Computed values

Within r2SCAN-D4//ωB97X-D3(BJ), gaseous BH(OH2) (name: aquahydridoboron) (remark: not checked against measurements; a structure keeps a stray imaginary mode; the neutral has a lower form; more diffuse functions might bind the anion more) is found to have an adiabatic electron affinity (optimised anion fragmented but still loosely held together) of 3.96 eV.
the gas-phase reaction TaCl3(NMe2)2 → TaCl2(NMe2)2 + Cl was studied in CCSD(T)//PBE0-D3(BJ), where its BDE at 298 K equals 372.2 kJ/mol.